B2GP-PLYP-D3(BJ)//ωB97X-D3(BJ) run on the gas-phase dissociative ionization e⁻ + Se(NH2)(OtBu) → Se(NH2)⁺ + OtBu + 2 e⁻ (remark: not checked against measurements) finished: thermochemical threshold energy at 0 K = 10.86 eV
binary-encounter-Bethe (BEB) theory on G0W0 levels//ωB97X-D3(BJ) run on gaseous CrCl4, name: chromium tetrachloride (remark: not checked against measurements) finished: electron-impact ionization rate coefficient (Maxwellian electrons, kT = 2 eV) = 2.5e-16 m³/s, electron-impact ionization rate coefficient (Maxwellian electrons, kT = 3 eV) = 2.6e-15 m³/s, electron-impact ionization rate coefficient (Maxwellian electrons, kT = 5 eV) = 2e-14 m³/s, electron-impact ionization rate coefficient (Maxwellian electrons, kT = 10 eV) = 1.1e-13 m³/s